| Crystal | Space group | Theory | Remark | Enthalpy of formation [eV/atom] |
|---|---|---|---|---|
| ordered ZrTe$_{0.5}$Se$_{0.5}$ | Imma | optB88-vdW | - | -1.04 |
| Ba$_3$FeNb$_2$O$_9$ (barium iron niobium oxide) | P$\bar{3}$m1 | MS0 | doubtful: it includes the strain energy of another functional's geometry | -2.90 |
| Ga$_4$Al$_2$BAs$_7$ | R3m | MS-B86bl | doubtful: it includes the strain energy of another functional's geometry | -0.27 |
| YRuPdSi2 | I-4m2 | optB88-vdW | doubtful: it includes the strain energy of another functional's geometry | -0.86 |
| V-Re compound V$_3$Re | P4/mmm | PET-OMat-S (machine-learned potential) | - | -0.25 |
| InYO$_2$ (indium yttrium oxide) | R$\bar{3}$m | r²SCAN | - | -1.83 |
| Li$_3$AgAu$_2$At$_6$ | P31m | PET-MAD-S 1.6 (machine-learned potential) | - | -0.65 |
| HfSi$_3$C$_4$ | P$\bar{4}$m2 | RPA@r2SCAN | - | -0.16 |
| Y-Au compound YAu$_5$ | F$\bar{4}$3m | r²SCAN | - | -0.48 |
| Sc-Zr-Cu compound ScZr$_4$Cu | P4/mmm | GGA-PBEsol | - | -0.05 |
| SbGaAlAs3 | C2221 | GGA-PBEsol | - | -0.04 |
| MoRh3Al2 | P4/mmm | rSCAN | doubtful: it includes the strain energy of another functional's geometry | -0.80 |